{"formula": "freestanding (100)-oriented antipolar Pbca Hf0.5Zr0.5O2 thin film with a thickness of 6 cation layers", "case": "2 HF adsorbed on each side of the slab per 27 Å² cell, Hf and Zr on alternating planes, indexed to a 10.0 × 5.2 × 5.1 Å bulk cell", "xc": "HSE06 on r2SCAN+rVV10 geometries", "remark": "not checked against measurements; the bare film is only metastable; sensitive to the arrangement of H", "change in ionisation energy from the bare film (from the bulk band edge, mean of both faces) [eV]": 0.31}
{"formula": "zinc-blende SiGe", "case": "point defect Ag_Si, an ordered alloy, charge -2, spin 1/2, about C1 symmetry, nucleus: Si with 4 Ge at 2.40 Å, 6.04 Å from the atom with the most spin", "xc": "DFT-HSE06", "remark": "the isotropic part lacks core polarization", "isotropic ²⁹Si hyperfine coupling a [MHz]": -13.1, "axial ²⁹Si hyperfine coupling b (A∥ = a + 2b) [MHz]": -2.24}
{"formula": "monoclinic ZrO2", "sg": "P21/c", "case": "Cl on O's site next to La on Zr's site, charge +1, spin 1/2, on the O site with 3 Zr at a mean 2.09 Å, about C1 symmetry, nucleus: Zr with 6 O at 2.03 to 2.32 Å and 1 Cl at 2.49 Å, 2.32 Å from the atom with the most spin", "xc": "DD-PBE0 on HSE06 geometries", "remark": "this charge is never the stable one; the isotropic part is numerically unsure by about 3 MHz; the isotropic part lacks core polarization", "isotropic ⁹¹Zr hyperfine coupling a [MHz]": 6.94}
{"formula": "diamond-cubic germanium", "case": "V_Ge–S_Ge pair, 0 charge state, lattice parameters fixed at experimental values", "xc": "DFT-r2SCAN", "remark": "such values missed their lab check; the ground state's spin is unsure; one k-point can split like atoms by about 0.3 eV", "initial-state Ge 2p binding-energy shift from the perfect crystal (mean over 2 atoms 4.1 Å from the defect's centre, the highest in value of 3 sorts there) [eV]": 0.10, "initial-state Ge 2p binding-energy shift from the perfect crystal (one atom 4.2 Å from the defect's centre) [eV]": -0.14, "initial-state Ge 2p binding-energy shift from the perfect crystal (one atom 5.0 Å from the defect's centre) [eV]": -0.34, "initial-state Ge 2p binding-energy shift from the perfect crystal (one atom 5.9 Å from the defect's centre) [eV]": -0.21}
{"formula": "P incorporated on the Si sublattice at the CoSi2/3C-SiC coincidence interface (both crystals (111)-oriented and Si-terminated)", "case": "1.10 nm² of interface per solute atom, surface cell ratio 9:13, relative rotation 13.9°, residual SiC strain 1.5% / 1.5%", "xc": "DFT-PBEsol", "remark": "the same calculation in r2SCAN missed its lab check; an idealized interface, with no sites tried inside the SiC; includes a transfer of charge that parted faces wouldn't have", "Rice-Wang change in the work of separation per solute atom (negative if embrittling) (solute on the SiC fracture surface) [eV]": 0.11}
{"formula": "Al3Ni2", "sg": "P-3m1, No. 164", "case": "vacancy-mediated migration of beryllium, Ni-site substitutional–vacancy pair, vacancy also on the Ni site", "xc": "DFT-r2SCAN", "remark": "not checked against measurements", "solute-vacancy binding energy (positive if they attract) [eV]": 0.05}
{"formula": "gaseous SiMe2(vinyl)", "case": "name: dimethyl(vinyl)silicon", "xc": "G0W0@ωB97X-D3(BJ)//ωB97X-D3(BJ)", "remark": "not checked against measurements", "binding energy of occupied level 1 (counted from the highest, with levels of like energy grouped) [eV]": 7.3, "binding energy of occupied level 2 (counted from the highest, with levels of like energy grouped) [eV]": 10.2, "binding energy of occupied level 3 (counted from the highest, with levels of like energy grouped) [eV]": 10.5, "binding energy of occupied level 4 (counted from the highest, with levels of like energy grouped) [eV]": 11.1, "binding energy of occupied level 5 (counted from the highest, with levels of like energy grouped) [eV]": 11.3, "binding energy of occupied level 6 (counted from the highest, with levels of like energy grouped) [eV]": 13.6}
{"formula": "gaseous SiCl(OSiH3)", "case": "name: chloro(siloxo)silicon", "xc": "binary-encounter-Bethe (BEB) theory on G0W0 levels//ωB97X-D3(BJ)", "remark": "not checked against measurements", "total electron-impact ionization cross section at 12 eV [Å²]": 0.346, "total electron-impact ionization cross section at 15 eV [Å²]": 1.87, "total electron-impact ionization cross section at 20 eV [Å²]": 4.89, "total electron-impact ionization cross section at 30 eV [Å²]": 8.93, "total electron-impact ionization cross section at 50 eV [Å²]": 11.9, "total electron-impact ionization cross section at 70 eV [Å²]": 12.3}
{"formula": "Ga dangling bond (backed by two As and one O) with added SH near the interface of Al2O3 on Ga-terminated GaAs(001)", "case": "0.7 Å deep in GaAs, from interface 1 at its cation-terminated top (001) face bordering Al2O3", "xc": "DFT-r2SCAN", "remark": "one site in one model; the site was built around H, so may be tight; a lower structure may be missing; the passivant also bonds to other atoms; not checked against measurements", "binding energy (positive if bound) relative to a free SH radical (charge 0 before and after) [eV]": 2.77, "binding energy (positive if bound) relative to a free SH radical (Fermi level at the VBM of GaAs) [eV]": 1.99, "binding energy (positive if bound) relative to a free SH radical (Fermi level at mid-gap of GaAs) [eV]": 2.42, "binding energy (positive if bound) relative to a free SH radical (Fermi level at the CBM of GaAs) [eV]": 2.77}
{"formula": "theta-alumina", "case": "Mg_Al–Mg_Al pair, charge 0, spin 1, on the Al site with 6 O at a mean 1.93 Å and the Al site with 6 O at a mean 1.93 Å, about Ci symmetry, nucleus: Al with 6 O at 1.87 to 1.96 Å, 1.96 Å from the atom with the most spin, mean of 2 alike", "xc": "PBEsol on HSE06 geometries", "quadrupole coupling eQVzz/h of ²⁷Al [MHz]": 3.37, "net spin on the atom (in its Voronoi cell) [electrons]": -0.004}
{"formula": "Ca single atom + V_Te(top) in free-standing 1H-MoTe2 monolayer", "case": "adatom site after deposition from below", "xc": "r2SCAN+rVV10", "Bader charge of Ca [e]": 1.43, "Hirshfeld moment of Ca [μB]": 0.01, "net spin moment [μB]": 2, "shortest Ca-Te distance [Å]": 2.92}
{"formula": "wurtzite BeO containing 4.17 at.% zinc relative to total cations", "case": "cell relaxed to zero stress, single Be46Zn2O48 SQS, lowest-energy polarization inversion path found with no imposed uniformity, 48 f.u.", "xc": "DFT (LDA)", "remark": "not checked against measurements", "switching barrier [meV per formula unit]": 60.2}
{"formula": "wurtzite GaN with Be on 12.5% of the cation sites and Ge on 12.5% of the cation sites", "case": "stress-free, one quasi-random Ga36Be6Ge6N48 cell, uniform polarization reversal through the layered hexagonal structure", "xc": "DFT (LDA)", "remark": "the same calculation in r2SCAN+rVV10 missed its lab check; real films switch at far lower fields", "intrinsic coercive field from the path's steepest slope (forward) [MV/cm]": 36.5, "intrinsic coercive field from the path's steepest slope (backward) [MV/cm]": 36.8}
{"formula": "Rh", "sg": "Fm-3m", "case": "(650) surface, unreconstructed, vicinal to (110)", "xc": "RPBE on rescaled PBEsol geometries", "remark": "not checked against measurements", "work function [eV]": 4.4, "experimental value": "Rh (fcc, Fm-3m): work function 4.98 eV (298 K)"}
{"formula": "SiF3I(a) → SiF3(a) + I(a) on CoSi2(110)-Co/Si", "xc": "harmonic transition-state theory on r2SCAN+rVV10//rev-vdW-DF2", "remark": "the same calculation in rev-vdW-DF2 missed its lab check on barriers", "log10 of the forward rate constant in s⁻¹ (200 °C)": 9.0, "log10 of the forward rate constant in s⁻¹ (300 °C)": 9.6, "log10 of the forward rate constant in s⁻¹ (400 °C)": 10.0, "log10 of the backward rate constant in s⁻¹ (300 °C, per site at unit coverages)": -2.9, "log10 of the reaction probability per collision from the gas (300 °C)": -2.0}
{"formula": "wurtzite aluminum nitride", "case": "Ca_Al–C_N pair, charge +1, spin 1/2, about Cs symmetry, nucleus: N with 4 Al at 1.85 to 1.90 Å, 2.82 Å from the atom with the most spin, mean of 2 alike", "xc": "DFT-HSE06", "remark": "this charge is never the stable one", "principal ¹⁴N hyperfine value (smallest in size) [MHz]": -0.02, "principal ¹⁴N hyperfine value (middle in size) [MHz]": -0.04, "principal ¹⁴N hyperfine value (largest in size) [MHz]": 10.3, "core-polarization part of the isotropic ¹⁴N hyperfine coupling [MHz]": -3.29}